First-principles data

We ran r2SCAN ΔSCF on a Na_Hf center in monoclinic HfO2 (P2_1/c) (charge -3, atom: Hf with 7 O at 1.97 to 2.32 Å, 3.2 Å from the defect) (remark: such values missed their lab check, which had only other elements; the frozen core may make Hf's shifts 10 to 20% too large) and found that its core-level Hf 4f binding-energy shift (relative to the perfect crystal) is -0.90 eV, its initial-state part of the Hf 4f shift (relative to the perfect crystal) is -0.90 eV and its final-state (screening) part of the Hf 4f shift (relative to the perfect crystal) is 0.00 eV.

When a Ni monomer on bare AlN(10-10) is calculated with HSE06//r2SCAN+rVV10 (remark: the same calculation in r2SCAN+rVV10 missed its lab check on barriers; assumes that the spin changes freely along the path; functionals disagree on its spin), the hopping diffusion barrier in the easiest direction is 0.301 eV and the hopping diffusion barrier in the second easiest direction is 1.332 eV.